DFT results

With DFT (r2SCAN), we obtain for orthorhombic CrP [Pnma, orthorhombic] an elastic shear modulus of 92 GPa and a Young's modulus E of 205 GPa.